r²SCAN predicts that monoclinic Y6As2P3Bi (C2) has an average distance between As and its 6 nearest neighbours of 2.918 Å and an average distance between P and its 6 nearest neighbours of 2.885 Å.

HSE06 gives Sr4As2ClBr (P2/m) an average distance between As and its 6 nearest neighbours of 3.058 Å.

r²SCAN gives monoclinic Ca3Hg2As4 (C2/m) an average distance between As and its 6 nearest neighbours of 2.914 Å.

r²SCAN predicts that La2Fe4AsPN2 (Amm2) has an average distance between As and its 6 nearest neighbours of 2.505 Å.

r²SCAN predicts that orthorhombic Sc5PBi2As2 (Imm2) has an average distance between As and its 6 nearest neighbours of 2.814 Å.

r²SCAN gives monoclinic La8Sb3As2S3 (C2/m) an average distance between As and its 6 nearest neighbours of 3.115 Å and an average distance between Sb and its 6 nearest neighbours of 3.144 Å.

PBEsol gives Rb2Na4AsP (Pmm2) an average distance between As and its 6 nearest neighbours of 3.008 Å.

r²SCAN gives monoclinic LaY5As6 (C2/m) an average distance between As and its 6 nearest neighbours of 2.946 Å.

HSE06 predicts that monoclinic SrAsO3 (C2/m) has an average distance between As and its 6 nearest neighbours of 1.972 Å.

HSE06+D3 gives Te4Bi3AsCl4 (Cm) an average distance between As and its 6 nearest neighbours of 2.892 Å and an average distance between Bi and its 6 nearest neighbours of 2.964 Å.

r²SCAN gives monoclinic LaY5As3P3 (Cm) an average distance between As and its 6 nearest neighbours of 2.927 Å and an average distance between P and its 6 nearest neighbours of 2.894 Å.